DFT results

An O atom (neighbours Ga at 1.88 Å (which has 4 O), Zn at 1.97 Å (4 O), In at 2.06 Å (4 O); 2.78 Å from the defect) at an O vacancy (charge +2; the missing O was bonded to 3 In and 1 Ga; nearest metals Ga at 2.1 Å, In at 2.3 Å, In at 2.4 Å, In at 2.5 Å and Zn at 3.1 Å) in amorphous InGaZnO4 was studied in LAK ΔSCF on r2SCAN geometries (remark: not checked against measurements; a learned potential made the glass; includes a lasting rearrangement of the glass; without the cell's charged background, about 0.2 eV higher per unit of positive charge), where its O 1s core-level binding energy shift relative to the O average in the defect-free film equals 0.45 eV.